DFT results

| compound | system | method | remark | initial-state O 1s binding-energy shift (relative to its element's mean in the defect-free film) [eV] | initial-state O 1s binding-energy shift (relative to the same atom without the defect) [eV] |
|---|---|---|---|---|---|
| amorphous InGaZnO4 | O atom (bonded to 1 In and 2 Ga; to 1 In, 2 Ga and 1 Zn without the defect; 3.18 Å from the defect) at an O vacancy (charge +2; the missing O was bonded to 2 In, 1 Ga and 1 Zn; nearest metals Ga at 2.1 Å, In at 2.4 Å, Zn at 2.6 Å, In at 2.8 Å and Zn at 3.2 Å) | DFT (r2SCAN) | not checked against measurements; a learned potential made the glass; includes a lasting rearrangement of the glass; without the cell's charged background, about 0.2 eV higher per unit of positive charge; with the core hole its sign may differ | 0.32 | 0.17 |